* [CdCl$_{2}$(OH)(H$_{2}$O)$_{2}$]− in water, TBP geometry, singlet: B3LYP-D4/C-PCM with 12 explicit outer waters mean distance from cadmium to the coordinated chlorine atoms 2.548 Å, mean Cd–OH bond distance 2.184 Å, average Cd–OH₂ bond length 2.425 Å, number of solute–H···OH₂ hydrogen bonds to the outer waters 5, number of solute–outer water hydrogen bonds with the solute as acceptor 8
* aqueous [CdCl3(H2O)3]⁻, octahedral, singlet: B3LYP-D4/C-PCM with 12 explicit outer waters mean distance from cadmium to the coordinated chlorine atoms 2.641 Å, average Cd–OH₂ bond length 2.405 Å, number of solute–H···OH₂ hydrogen bonds to the outer waters 6, number of solute–outer water hydrogen bonds with the solute as acceptor 9